First-principles data

## near-interface Zn_Hf in an a-HfO₂/a-In₃GaZn₂O₈ stack, 2.5 Å into the amorphous HfO2 from interface 2, at a site bonded to 7 O
HISS results
remark: one site in one model; a metastable level in HSE06; the same calculation in HSE06 missed its lab check
(-1/-2) charge transition level above the VBM of amorphous In₃GaZn₂O₈: 1.40 eV

## near-interface Zn_Al in an a-Al₂O₃/a-In₃GaZn₂O₈ stack, 5.2 Å into the amorphous Al2O3 from interface 1, at a site bonded to 5 O
HISS results
remark: one site in one model; the same calculation in HSE06 missed its lab check
(0/-1) charge transition level above the VBM of amorphous In₃GaZn₂O₈: 1.13 eV